Computed values

Pt2Re [P6_3/mmc] was studied in r2SCAN, where its theoretical density equals 21.19 g/cc, its cohesion energy equals 6.36 eV/atom and its density of states at the Fermi level equals 1.03 per eV per atom.
Within r2SCAN, Rh3Ti [Pm-3m] is found to have a solar absorption efficiency of a flat surface of 33 %, a −ε1/ε2 at 800 nm of 0.00, a reflectance R at λ = 800 nm of 63 % and a daylight transmittance at a film thickness of 10 nm of 9 %.
AlCoCu2O4 [P-3m1] was studied in r2SCAN, where its mean atomic volume equals 9.8 Å³ per atom.
LiCa2C3H [P4/mbm] was studied in r2SCAN, where its lowest exciton binding energy including phonon screening equals 0.0086 eV, its radius of the lowest-energy exciton including ionic screening equals 23.3 Å, its relative reduction in the lowest exciton's binding energy due to phonon screening equals 91 % and its upper phonon energy cutoff capturing nine-tenths of the lattice contribution to screening equals 105 meV.
NaCa2BiH2 [Cmcm] was studied in derived from G0W0@r2SCAN (with r2SCAN's spin-orbit coupling added), where its calculated absolute deviation of the G0W0 bandgap with spin-orbit coupling from 0.95 eV equals 1.12 eV.
BeMoB4 [P6/mmm] was studied in PBE, where its total magnetic moment per atom equals 0.00 Bohr magnetons per atom.
BiCO2I3 [P4mm] was studied in HSE06, where its calculated energy gap equals 1.43 eV.
Pd6HoGe3 [P-6m2] was studied in a learned potential, quasi-harmonic to first order, on a structure that the potential relaxed and DFT didn't, where its average linear thermal expansion coefficient at 300 K (machine-learning potential) equals 11.3 ×10⁻⁶ K⁻¹, its MLIP-predicted mean CLTE, 300 K to 1000 K equals 11.7 ×10⁻⁶ K⁻¹, its Grüneisen parameter γ at 300 K (MLIP) equals 2.02, its (∂P/∂T)_V at 300 K from a machine-learned interatomic potential equals 4.87 MPa/K, its linear thermal expansion coefficient along the a axis at 300 K from a machine-learning potential equals 10.5 ×10⁻⁶ K⁻¹ and its MLIP-predicted axial thermal expansion coefficient αb at 300 K equals 10.5 ×10⁻⁶ K⁻¹.
Within r2SCAN, Li2MgH4 [P4122] is found to have a theoretical density of 1.02 g/cc and an energy above the convex hull of competing phases of 10 meV atom⁻¹.
Within r2SCAN, rhenium(IV) oxide [P4_2/mnm] is found to have a site magnetic moment (max.) of 0.49 Bohr magnetons and a magnitude of the spin polarisation of the Fermi-level density of states of 0.0 %.
SnPtNb [P6_3mc] was studied in r2SCAN, where its E_f equals -0.38 eV/atom.
Sr2ClF3 [P-3m1] was studied in PBE0, where its DFT-PBE0 energy gap Eg equals 8.30 eV.
OsV5Li2 [P-4m2] was studied in r2SCAN, where its total magnetic moment per atom equals 0.00 Bohr magnetons per atom.
Within r2SCAN+rVV10, cubic rubidium magnesium trifluoride is found to have an E_f of -3.60 eV/atom.
Within r2SCAN, LiPt3Sn2 [R-3m] is found to have a room-temperature resistivity of 12.4 μΩ cm.
LuTlS2 [R-3m] was studied in r2SCAN, where its electronic dielectric constant equals 6.84.
SnNaP [P6_3mc] was studied in r2SCAN+rVV10, where its mean atomic volume equals 25.1 Å³ per atom.
ErSeI [Pmmn] was studied in vdW-DF-cx (remark: 4f moments left out), where its total magnetic moment per atom equals 0.00 Bohr magnetons per atom.
α-NaFeO2-type SrHfN2 [R-3m] was studied in r2SCAN+rVV10, where its theoretical density equals 8.63 g/cc, its energy above the convex hull of competing phases equals -90 meV atom⁻¹ and its cohesion energy equals 6.23 eV/atom.
NH3F8 [R3m] was studied in HSE06, where its calculated minimum direct band gap equals 6.65 eV.
Within at 0 K, r2SCAN, VAl2LiN4 [Pmn2_1] is found to have a maximum clamped Pockels coefficient r^S of 2.34 pm/V, a clamped n³r along the optimal direction of 27.3 pm/V and a maximum ratio of clamped n³r to the dielectric constant in the field direction of 2.58 pm/V.
Within r2SCAN, AgMnAs [P4/nmm] is found to have a calculated minimum direct band gap of 0.46 eV.
cadmium metagermanate [R-3c] was studied in r2SCAN, where its E_f equals -1.55 eV/atom.
In the lab, TlSbS2 (P-1) shows a smallest direct gap of 1.69 eV (300 K, reflectivity). thallium antimony disulfide [P2_1/c] was studied in HSE06, where its calculated minimum direct band gap equals 1.41 eV.
Mo3Re3Si2B [P-62m] was studied in r2SCAN, where its mean atomic volume equals 13.3 Å³ per atom.
Within HSE06, cesium metaniobate [Amm2] is found to have a calculated energy gap of 5.08 eV.
Within r2SCAN+rVV10, AcLiSb2Se [P2_1/m] is found to have a mean atomic volume of 27.0 Å³ per atom.
AuKSe [Cmcm] was studied in r2SCAN, of the electrons alone, where its refractive index n equals 2.153.
Within HSE06+D3, SnBaSb2Te5 [P3m1] is found to have a mean atomic volume of 32.5 Å³ per atom.
Within r2SCAN+rVV10, SnCaS2 [I4_1/amd] is found to have a calculated minimum direct band gap of 0.81 eV.
Within HSE06+D3, MgSbO2Cl [P2_1/m] is found to have a mean atomic volume of 15.5 Å³ per atom.
K2Na7Lu3Si6O21 [P63/m] was studied in a learned potential, quasi-harmonic to first order, on a structure that the potential relaxed and DFT didn't, where its average linear thermal expansion coefficient at 300 K (machine-learning potential) equals 8.3 ×10⁻⁶ K⁻¹, its MLIP-predicted mean CLTE, 300 K to 1000 K equals 9.7 ×10⁻⁶ K⁻¹, its Grüneisen parameter γ at 300 K (MLIP) equals 1.00, its (∂P/∂T)_V at 300 K from a machine-learned interatomic potential equals 2.21 MPa/K, its linear thermal expansion coefficient along the a axis at 300 K from a machine-learning potential equals 8.5 ×10⁻⁶ K⁻¹ and its MLIP-predicted axial thermal expansion coefficient αb at 300 K equals 8.5 ×10⁻⁶ K⁻¹.